[Meep, on r2SCAN with the gap of HSE06] Ga2 Mg1 N2 in No. 166, gap: HSE06, wavelength: 225, period: 100, width: 30, height: 150: wire grid polariser extinction ratio (ER) at 225 nm = 33.8 dB, optical transmittance of the wire grid at a wavelength of 225 nm = 28 %